Simulation summary

Calculations on TiVFe4 (F-43m, cubic) with r2SCAN meta-GGA yield a plasma energy of 3.45 eV, an RMS Fermi velocity of 2.16 ×10⁵ m/s, a product of electrical resistivity ρ and carrier mean free path λ of 11.6 ×10⁻¹⁶ Ω m² and a spin polarisation of the current of 54 %.

With r2SCAN meta-GGA, we obtain for RhPt12In3 (P4/mmm) a saturation magnetization of 0.11 T and a spin polarization at the Fermi level of -6 %.

Calculations on Cs3InU3S8 (R-3m, rhombohedral) with r²SCAN+rVV10 yield a magnitude of the spin contribution to the uranium magnetic moment in the presence of SOC of 2.12 Bohr magnetons and a net spin moment with SOC of 7.18 μB per formula unit.

With r2SCAN meta-GGA, we obtain for Sr2MgPd3Zn4 (P-4m2, tetragonal) an ε″ (interband, 3 eV) of 6.2 and an ε″ (interband, 5 eV) of 2.6.